Simulation summary

| Compound | Symmetry | System | Functional | Calculated lowest direct bandgap [eV] |
|---|---|---|---|---|
| orthorhombic SnMgO₂ | Imma | uniaxial [010] strain of +0.5% | HSE06@PBE | 2.536 |
| monoclinic TiZr₂GeO₈ | Cm | under biaxial strain of +2% in the (100) plane | DFT (r2SCAN) | 3.932 |